{"formula": "pyrite lithium superoxide", "xc": "PBEsol+D3(BJ)", "remark": "doubtful: it includes the strain energy of another functional's geometry", "ΔEf [eV atom⁻¹]": -0.91}
{"formula": "Al7Ga5", "sg": "C2/m", "case": "neutral V_{Al} center (next to 8 Al and 4 Ga), Al-rich limit, 36-atom supercell", "xc": "PBEsol", "defect formation energy [eV]": 0.25}
{"formula": "CaMg5Pt6", "sg": "Cmmm", "case": "Cd_{Mg} center (site 2 of 3), 1 of 15 replaced", "xc": "PBEsol", "DOS within ~0.4 eV of EF [states/eV per atom]": 0.245}
{"formula": "thallium(I) fluoride(010) surface", "sg": "Pmmn", "case": "13.3 Å slab", "xc": "r2SCAN", "conduction band minimum below the vacuum level [eV]": 2.57}
{"formula": "BC3K2N3(010) surface", "sg": "Fdd2", "case": "6.6 Å slab", "xc": "HSE06", "calculated electronic band gap [eV]": 3.17}
{"formula": "As2STe2", "sg": "P-1", "case": "ultrathin sheet, layer count 2", "xc": "rVV10", "conduction band minimum below the vacuum level [eV]": 5.14}
{"formula": "Al6CrTi", "sg": "P4/mmm", "xc": "HSE06", "DOS within ~0.4 eV of EF [states/eV per atom]": 0.277, "DOS spin polarization near EF [%]": -33.09, "largest local magnetic moment (spin contribution) [μB]": 3.273}
{"formula": "NbMo3", "sg": "Fm-3m", "xc": "vdW-DF-cx", "DOS within ~0.4 eV of EF [states/eV per atom]": 0.535}